Simulation summary

With LDA, we obtain for RbAgS<sub>3</sub> [C2/c, monoclinic] (remark: doubtful: it includes the strain energy of another functional's geometry) an energy of formation of -0.51 eV per atom.
Calculations on Y4CuZn2Ga [R-3m] with HSE06 (remark: doubtful: it includes the strain energy of another functional's geometry) yield an energy of formation of -0.43 eV per atom.